Simulation summary

Within optB88-vdW//rev-vdW-DF2, C2H5* → C2H4* + H* on Ni/Si-terminated NiSi(111) (remark: not checked against measurements) is found to have an energy change of the surface reaction, each species adsorbed on its own of -0.16 eV.
Silicon-site tantalum (Ta_Si) in β-Si3N4 (total spin moment of 1 μB in the 0 charge state and 0 μB in the -1 charge state) was studied in hybrid DFT (HSE06) (remark: the spin is unsure), where its trap level Et − Ev (0/−) equals 4.31 eV and its trap depth Ec − Et (0/−) equals 1.46 eV.
The reaction O-H* + Mo(NMe2)4 → O-Mo(NMe2)3* + HNMe2 (Mo(NMe2)4 = tetrakis(dimethylamido)molybdenum) on TiN(111) surface with a full O monolayer at bulk-continuation N sites, one in three O present as O-H (slab cell with a surface area of 0.93 nm²) was studied in r²SCAN+rVV10 (remark: this method missed its lab check on barriers; a lower, reacted state exists; from a constrained structure, not a true saddle), where its energy barrier with respect to the adsorbed state equals 0.08 eV.
Within B3LYP-D4/C-PCM, Ge–O bond cleavage in Ge(OH)2F-OGe(OH)3 (a cluster model of GeO2) by OH⁻ in aqueous solution (associative attack at 1 molar etchant, with 3 more water molecules included explicitly) (remark: this method missed its lab check) is found to have a free-energy increase ΔG at 25 °C between the two states identified by ωB97M-V as setting the barrier of 47.8 kJ mol⁻¹.
Within rev-vdW-DF2//r²SCAN+rVV10, the reaction [C6H6N]* + Hf(OtBu)4 → OtBu* + [C6H6N]Hf(OtBu)3 (Hf(OtBu)4 = tetrakis(tert-butoxo)hafnium) at a full inhibitor layer of aniline (bound by aniline + OH* → C6H6N* + H2O; 4.2 per nm²), less one molecule per cell, on amorphous HfO2 with 6.7 OH per nm² (1.19 nm² cell) (remark: not checked against measurements; an unconfirmed saddle; crowded by its periodic images; one patch of a glass that a learned potential made) is found to have an energy barrier with respect to the adsorbed state of 2.06 eV.
Within r²SCAN-D4//ωB97X-D3(BJ), the gas-phase dissociation Y(MeCp) → Y + MeCp (remark: not checked against measurements; a ground state's spin is unsure; an atom's spin-orbit lowering may be too small) is found to have a bond dissociation energy (BDE) at 0 K of 3.61 eV.
the gas-phase dissociation HfI(NMe2)2 → HfI(NMe2) + NMe2 was studied in r²SCAN-D4//ωB97X-D3(BJ) (remark: not checked against measurements), where its bond dissociation energy (BDE) at 0 K equals 4.02 eV.
An ordered monolayer of the carboxylic acid C13H10O2 (R-COOH → RCOO* + ½ H2, R = biphenyl-4-yl) on bare Ru(0001) surface (coverage 3.17 molecules nm⁻², 1 per surface cell) was studied in BEEF-vdW on rev-vdW-DF2 geometries (remark: not checked against measurements), where its monolayer formation energy per molecule from the uncoated substrate and the vapor (negative values favorable) equals -1.48 eV and its work function of the bare surface equals 5.23 eV.
Within rev-vdW-DF2, MoH2Cp2 adsorbed on Mo(110) precovered with 11.4 NH per nm² (lateral cell area: 1.75 nm²) (remark: this method missed its lab check on clean surfaces; it may split as it lands; an adsorbed state may be short-lived; it binds differently on the clean surface) is found to have an adsorption energy penalty vs. the clean surface (positive = weaker binding) of 2.19 eV.
the reaction Al(CH3)2(Cp)* → Al(CH3)(Cp)* + CH3* on Al/Ni-terminated NiAl(110) was studied in RPBE//rev-vdW-DF2 (remark: this method puts whole depositions too far uphill), where its energy change of the surface reaction, each species adsorbed on its own equals -0.08 eV.
Within DFT (r2SCAN), the asymmetric 51.7° grain boundary (6 -8 5)/(2 0 -1) (Σ25) in fcc Rh (remark: not checked against measurements) is found to have a specific grain boundary energy of 1.52 J m⁻².
Ni substituting for Cu at the (101)[010] symmetric tilt grain boundary in θ-CuAl2 (solute coverage 4.34 atoms/nm²) was studied in PBEsol + Landauer transport (remark: the same calculation in r2SCAN missed its lab check on pure metals' clean boundaries; a lower structure of the clean boundary exists; may not be converged), where its solute-induced increase in specific grain boundary resistance equals 0.071 fΩ m², its area-normalized resistance equals 0.709 fΩ m², its mean electron reflection probability equals 41.8 % and its G/A (Landauer) equals 0.5892 ×10¹⁵ S/m².
The band of the antisymmetric Ge-H stretch of GeH3 bonded to Ge (2 modes per cell) at the reacting site after the step GeH4(g) → GeH3* + H* (at neighbouring atoms of two dimers in one row (bare Si and bare Ge)) on clean, 2×1-reconstructed (001) face of silicon (A_cell = 2.4 nm²) was studied in rev-vdW-DF2 (remark: the product may have lower forms), where its mean bond distance of the stretching bonds equals 1.540 angstrom.
Within rev-vdW-DF2, gaseous Os3(CO)12 (from the crystal with space group P21/c, 4 formula units per primitive cell) is found to have a molecular dipole moment of 0.03 D, a lowest harmonic frequency of 26 cm-1, a mean Os–C bond distance of 1.939 angstrom and a mean Os-Os bond length of 2.899 Å.
Within hybrid DFT (HSE06), the vacancy-sulfur pair (V_O–S_O) in low quartz (SiO2) (total spin moment of 1 μB in the -1 charge state and 0 μB in the -2 charge state, with a metastable structure in the -1 charge state) (remark: the same atoms are lower as another defect; it has rearranged away from the named sites; such values missed their lab check) is found to have a Franck–Condon energy EFC in final charge state -1, from the ground-state geometry of initial charge state -2 of 2.95 eV and a Franck–Condon energy EFC in final charge state -2, from the ground-state geometry of initial charge state -1 of 2.22 eV.
Within HSE06 ΔSCF on r²SCAN geometries, the metal atom (of those within 4 Å) whose 1s level changes most at an O vacancy (charge +2) in amorphous indium gallium oxide with an atomic In:Ga ratio of 3:1 (remark: not checked against measurements; a learned potential made the glass; some sites include a lasting rearrangement of the glass) is found to have a 1σ spread of the Ga 2p core-level binding-energy shift over 4 sites where that atom is Ga of 0.49 eV and a 1σ spread of the In 3d core-level binding-energy shift over 12 sites where that atom is In of 0.27 eV.